Simulation summary

[PBEsol ΔSCF on r²SCAN+rVV10 geometries] bare TiN(100), Cl atom (bonded to Si, and to Ti of the surface; one of 2 alike) of intact adsorbed SiMe2Cl2, coverage 0.86 per nm² (remark: its lab check passed, but had no case like this; partly dissociated, with a bond stretched by over 18%; at best metastable, as a reacted form is lower): binding energy of the Cl 2p3/2 photoemission line (zero at the Fermi level, calibrated using one measured line) = 199.22 eV
[r²SCAN ΔSCF on r²SCAN+rVV10 geometries] adsorbate-free Ir(111), Cl atom (bonded to Nb) of intact adsorbed NbCl5, adsorbate coverage of 0.98 per nm² (remark: its lab check passed, but had no case like this; a charge-transfer final state, so the main line may lie higher): binding energy of the Cl 2p3/2 photoemission line (zero at the Fermi level, calibrated using one measured line) = 197.65 eV
[HSE06 ΔSCF on r²SCAN+rVV10 geometries] hydroxylated bixbyite Y2O3(111) surface with 3.1 bridging OH groups per nm², Cl atom (in Cl3Hf; bonded to Hf; accepting an H bond from O) of reacted HfCl4 (split into Cl3Hf (on O and Y) and Cl (on Y)), adsorbate coverage of 0.52 per nm² (remark: its lab check passed, but had no case like this; other products may be lower): Cl 2p3/2 binding energy (referenced to the vacuum level of the adsorbate-free surface, calibrated to one measured line) = 202.20 eV
[HSE06 ΔSCF on r²SCAN+rVV10 geometries] bare 4H-SiC(11-20), Cl atom (bonded to Hf; Cl-Hf 2.32 Å) of intact adsorbed HfCl4, adsorbate coverage of 0.93 per nm² (remark: its lab check passed, but had no case like this): Cl 2p3/2 binding energy (referenced to the vacuum level of the adsorbate-free surface, calibrated to one measured line) = 204.80 eV